According to PET-OMAD-S (machine-learned potential), ZrSi2O6 (C2, no. 5) (+2% uniaxial strain along [100], other dimensions held) has an energy relative to the unstrained structure of 1.551 meV atom⁻¹ and a tension-positive uniaxial stress of 1.794 GPa.

At the DFT-PBE level, ordered Ba0.5Sr0.5TiO3 (P4/mmm, no. 123) (at 3 GPa) shows a lattice parameter along the a axis of 3.965 Å, a unit-cell edge length c of 7.925 Å, a calculated density of 5.553 g/cm3, an average nearest-neighbor distance of 2.133 Å, a shortest Sr–X distance (X in the first shell) of 2.755 Å and a largest Sr–ligand distance in the first coordination shell of 2.804 Å.

According to DFT-PBE, MnSbSe2I (C2/m, no. 12) has a shortest Se–X distance (X in the first shell) of 2.640 Å and a largest Se–ligand distance in the first coordination shell of 2.805 Å.

According to DFT-PBE, GaIn3N4 (P-43m) has a volume of 15.2 Å^3/atom.

At the DFT (LDA) level, ordered In0.5GaAl0.5O3 (Cm, no. 8) (at 12 GPa) shows an electron band mass of 0.24 m0.

At the DFT-PBEsol level, corundum-type In2O3 shows a formation energy per atom of -1.66 eV per atom. In experiments on it, the formation enthalpy is -925.92 kJ/mol (α, 298 K).

According to PET-OMAD-S (machine-learned potential), ordered AlAs0.5Sb0.5 (Cm, no. 8) (Cm order with 44% unlike pairs) has a volume of 25.9 Å^3/atom.

According to DFT-PBEsol, ordered K0.5Na0.5O4I (R-3m, no. 166) has a mean electronic dielectric constant ε_∞ of 2.774, a direction-averaged n(0) of 1.665 and a Δn (n_e − n_o) of -0.066.

At the DFT-PBE level, a two-dimensional (2D) nanosheet of GeSSe shows an average nearest-neighbor distance of 2.495 Å, a separation of the outermost nuclei along the surface normal of 2.908 Å, a lattice parameter along the a axis of 3.540 Å and a Ge-site bond length averaged over the 6 nearest neighbours of 2.509 Å.

At the PET-OMAD-S (machine-learned potential) level, ordered Ga0.5Al0.5Sb0.75As0.25 (R3m, no. 160) (remark: without LO-TO splitting) shows a highest Γ-point phonon frequency of 347 1/cm.

According to HSE06@PBE, In3GaTe4 (P3m1) (-3% biaxial strain in the (0001) plane, other dimensions held) has a theoretical band gap E_g of 1.06 eV.

According to Stillinger-Weber (force field), Zn6S5Te (P3m1, no. 156) has a Voigt–Reuss–Hill shear modulus of 33.83 GPa, a VRH Young's modulus of 91.61 GPa, a single-crystal elastic constant C11 of 178.9 GPa, a single-crystal elastic constant C12 of 92.53 GPa, a single-crystal elastic constant C13 of 72.14 GPa and a single-crystal elastic constant C33 of 129.6 GPa.

At the DFT (LDA) level, AlGa6Sb7 (Imm2, no. 44) (at 3 GPa) shows a theoretical band gap E_g of 0.54 eV.

At the DFT-PBEsol level, WMoO6 (P4cc) shows a theoretical band gap E_g of 0.81 eV.

At the rSCAN level, ZnAu (P63/mmc, no. 194) shows a theoretical band gap E_g of 0.00 eV. In experiments on ZnAu (CsCl type, Pm-3m), the band gap is 0 eV (a metal, no gap).

According to DFT-PBEsol, AlInO3 (R3c, no. 161) (remark: doubtful) has a harmonic average of the effective mass of holes over crystal directions of 2.521 m0.

According to DFT (r2SCAN), GeSc2SeTe3 (Imm2, no. 44) (-1.6% uniaxial strain along [010]) has a lattice parameter along the a axis of 5.799 Å, a b of 5.725 Å, a unit-cell edge length c of 11.66 Å, a calculated density of 5.356 g/cm3 and an average nearest-neighbor distance of 2.815 Å.

At the PBE+D3 level, ordered InP0.5As0.5 (P-4m2, no. 115) (+2.4% biaxial strain in the (001) plane, other dimensions held) (remark: without LO-TO splitting) shows a highest Γ-point phonon frequency of 273 1/cm.

According to PBEsol+D3, ZnSiN2 (R3m) (remark: without LO-TO splitting) has a highest Γ-point phonon frequency of 1018 1/cm.

At the r2SCAN+D3(BJ) level, ordered In0.5Ga0.5Se (P-6m2, no. 187) (-1.6% biaxial strain in the (0001) plane) shows an electron band mass of 0.14 m0.

At the EAM (force field) level, Cu2NiCo2 (R3m, no. 160) (remark: without LO-TO splitting) shows a highest Γ-point phonon frequency of 298 1/cm.

At the DFT-PBEsol level, Pt3Ta5Si8 (Pm, no. 6) (+1.5% biaxial strain in the (001) plane) shows a N(E) within ~0.4 eV of E_F of 0.411 states/eV per atom, an energy relative to the unstrained structure of 4.882 meV atom⁻¹ and an average of the two in-plane principal stresses (tension taken as positive) of 3.437 GPa.

At the r2SCAN+D3(BJ) level, Pt3TiSSe7 (Pm, no. 6) shows a shortest Ti–X distance (X in the first shell) of 2.323 Å and a largest Ti–ligand distance in the first coordination shell of 2.729 Å.

At the DFT (r2SCAN) level, TiAl (P-6m2) (-1.6% biaxial strain in the (11-20) plane) shows a N(E) within ~0.2 eV of E_F of 1.138 states/eV per atom, a Fermi velocity averaged over the Fermi surface of 3.188 10⁵ m/s, an energy relative to the unstrained structure of 3.288 meV atom⁻¹ and an average of the two in-plane principal stresses (tension taken as positive) of -1.732 GPa.